Sc$_{3}$InAlN$_{5}$ [Cm], (100) biaxial strain, ε = +1.2% | DFT-PBEsol | hole mass (harmonic mean over directions) 0.468 m_e